Task: estimate the r2SCAN+rVV10 result for CdTe (110) with an InSb (110) overlayer (remark: this method missed its lab check).
Answer: conduction-band edge of InSb above that of CdTe -0.39 eV

Task: estimate the r2SCAN+rVV10 result for CuGaTe2 (110) with a cubic CdSe (110) overlayer (remark: this method missed its lab check).
Answer: conduction-band edge of CdSe above that of CuGaTe2 -0.94 eV

Q: What does r2SCAN+rVV10 give for AlAs (110) with a CuAlSe2 (110) overlayer (remark: this method missed its lab check)?
A: The conduction-band edge of CuAlSe2 above that of AlAs is 0.06 eV.

Q: What does r2SCAN+rVV10 give for GaP (110) with a BeTe (110) overlayer (remark: this method missed its lab check)?
A: The conduction-band edge of BeTe above that of GaP is 0.66 eV.